formula; space group; functional; result
O4PtV; I4_1md; r2SCAN and HSE06; "piezoelectric stress coefficient e_33 maximized over crystal orientation 0.58 C/m2; piezoelectric coefficient d_33 maximized over crystal orientation 2.2 pC/N; max. shear d coefficient 2.6 pC/N; magnitude of the piezoelectric charge constant under hydrostatic pressure 0.6 pC/N; effective g_33 along the optimum direction 14.6 mV m/N; maximum piezoelectric coupling k² for the thickness mode 0.4 %"
In2Se5Sn; P1; r2SCAN+rVV10 and r2SCAN; "piezoelectric stress coefficient e_33 maximized over crystal orientation 0.41 C/m2; piezoelectric coefficient d_33 maximized over crystal orientation 15.8 pC/N; max. shear d coefficient 28.9 pC/N; magnitude of the piezoelectric charge constant under hydrostatic pressure 3.5 pC/N; effective g_33 along the optimum direction 163 mV m/N; maximum piezoelectric coupling k² for the thickness mode 3.4 %"
Ba2HfZrN4; P4mm; DFT-r2SCAN; "piezoelectric stress coefficient e_33 maximized over crystal orientation 0.15 C/m2; piezoelectric coefficient d_33 maximized over crystal orientation 1.1 pC/N; max. shear d coefficient 1.0 pC/N; magnitude of the piezoelectric charge constant under hydrostatic pressure 1.0 pC/N; effective g_33 along the optimum direction 5.9 mV m/N; maximum piezoelectric coupling k² for the thickness mode 0.1 %"
Cd3Se4TeZn2; Imm2; r2SCAN+rVV10 and r2SCAN; "piezoelectric stress coefficient e_33 maximized over crystal orientation 0.15 C/m2; piezoelectric coefficient d_33 maximized over crystal orientation 2.8 pC/N; max. shear d coefficient 5.4 pC/N; magnitude of the piezoelectric charge constant under hydrostatic pressure 0.6 pC/N; effective g_33 along the optimum direction 30.6 mV m/N; maximum piezoelectric coupling k² for the thickness mode 0.3 %"
Nb2Ir2GaSb; I-42d; DFT-r2SCAN; "piezoelectric stress coefficient e_33 maximized over crystal orientation 0.61 C/m2; piezoelectric coefficient d_33 maximized over crystal orientation 3.4 pC/N; max. shear d coefficient 6.1 pC/N; magnitude of the piezoelectric charge constant under hydrostatic pressure 0.0 pC/N; effective g_33 along the optimum direction 13.1 mV m/N; maximum piezoelectric coupling k² for the thickness mode 0.5 %"
AgCdCuS4Si; I-4; DFT-r2SCAN; "piezoelectric stress coefficient e_33 maximized over crystal orientation 0.34 C/m2; piezoelectric coefficient d_33 maximized over crystal orientation 5.6 pC/N; max. shear d coefficient 10.7 pC/N; magnitude of the piezoelectric charge constant under hydrostatic pressure 0.0 pC/N; effective g_33 along the optimum direction 64.2 mV m/N; maximum piezoelectric coupling k² for the thickness mode 1.2 %"
Ge2LiN3; Cmc2_1; DFT-r2SCAN; "piezoelectric stress coefficient e_33 maximized over crystal orientation 0.68 C/m2; piezoelectric coefficient d_33 maximized over crystal orientation 2.6 pC/N; max. shear d coefficient 3.9 pC/N; magnitude of the piezoelectric charge constant under hydrostatic pressure 0.2 pC/N; effective g_33 along the optimum direction 29.4 mV m/N; maximum piezoelectric coupling k² for the thickness mode 1.7 %"
GeO4Zn2; P4_122; DFT-r2SCAN; "piezoelectric stress coefficient e_33 maximized over crystal orientation 0.00 C/m2; piezoelectric coefficient d_33 maximized over crystal orientation 0.0 pC/N; max. shear d coefficient 0.1 pC/N; magnitude of the piezoelectric charge constant under hydrostatic pressure 0.0 pC/N; effective g_33 along the optimum direction 0.0 mV m/N; maximum piezoelectric coupling k² for the thickness mode 0.0 %"
AsNbO6Sr; P312; DFT-r2SCAN; "piezoelectric stress coefficient e_33 maximized over crystal orientation 0.22 C/m2; piezoelectric coefficient d_33 maximized over crystal orientation 3.1 pC/N; max. shear d coefficient 8.8 pC/N; magnitude of the piezoelectric charge constant under hydrostatic pressure 0.0 pC/N; effective g_33 along the optimum direction 20.8 mV m/N; maximum piezoelectric coupling k² for the thickness mode 0.1 %"
cristobalite-type BPO4; I-4; DFT-r2SCAN; "piezoelectric stress coefficient e_33 maximized over crystal orientation 0.26 C/m2; piezoelectric coefficient d_33 maximized over crystal orientation 1.8 pC/N; max. shear d coefficient 5.5 pC/N; magnitude of the piezoelectric charge constant under hydrostatic pressure 0.0 pC/N; effective g_33 along the optimum direction 40.9 mV m/N; maximum piezoelectric coupling k² for the thickness mode 0.9 %"
As2Ca2Cd; Cmc2_1; r2SCAN+rVV10 and r2SCAN; "piezoelectric stress coefficient e_33 maximized over crystal orientation 0.87 C/m2; piezoelectric coefficient d_33 maximized over crystal orientation 26.7 pC/N; max. shear d coefficient 34.0 pC/N; magnitude of the piezoelectric charge constant under hydrostatic pressure 10.4 pC/N; effective g_33 along the optimum direction 140 mV m/N; maximum piezoelectric coupling k² for the thickness mode 8.3 %"
InPSe2S2; C2; r2SCAN+rVV10 and r2SCAN; "piezoelectric stress coefficient e_33 maximized over crystal orientation 0.21 C/m2; piezoelectric coefficient d_33 maximized over crystal orientation 6.2 pC/N; max. shear d coefficient 17.2 pC/N; magnitude of the piezoelectric charge constant under hydrostatic pressure 1.9 pC/N; effective g_33 along the optimum direction 70.1 mV m/N; maximum piezoelectric coupling k² for the thickness mode 1.1 %"
Ag2ZnGeS4; Pmn21; DFT-r2SCAN; "piezoelectric stress coefficient e_33 maximized over crystal orientation 0.31 C/m2; piezoelectric coefficient d_33 maximized over crystal orientation 6.3 pC/N; max. shear d coefficient 13.8 pC/N; magnitude of the piezoelectric charge constant under hydrostatic pressure 0.2 pC/N; effective g_33 along the optimum direction 79.4 mV m/N; maximum piezoelectric coupling k² for the thickness mode 1.0 %"
CoLa2O10Ti3; I-4m2; r2SCAN+U and HSE06; "piezoelectric stress coefficient e_33 maximized over crystal orientation 0.02 C/m2; piezoelectric coefficient d_33 maximized over crystal orientation 0.1 pC/N; max. shear d coefficient 0.8 pC/N; magnitude of the piezoelectric charge constant under hydrostatic pressure 0.0 pC/N; effective g_33 along the optimum direction 0.1 mV m/N; maximum piezoelectric coupling k² for the thickness mode 0.0 %"
AlPS4; P-42c; r2SCAN+rVV10 and r2SCAN; "piezoelectric stress coefficient e_33 maximized over crystal orientation 0.01 C/m2; piezoelectric coefficient d_33 maximized over crystal orientation 2.2 pC/N; magnitude of the piezoelectric charge constant under hydrostatic pressure 0.0 pC/N; effective g_33 along the optimum direction 44.6 mV m/N; maximum piezoelectric coupling k² for the thickness mode 0.0 %; k²_max (thickness-shear mode) 0.1 %"
MgTe2Zn; Pmn2_1; r2SCAN+rVV10 and r2SCAN; "piezoelectric stress coefficient e_33 maximized over crystal orientation 0.07 C/m2; piezoelectric coefficient d_33 maximized over crystal orientation 1.4 pC/N; max. shear d coefficient 2.5 pC/N; magnitude of the piezoelectric charge constant under hydrostatic pressure 0.1 pC/N; effective g_33 along the optimum direction 17.8 mV m/N; maximum piezoelectric coupling k² for the thickness mode 0.1 %"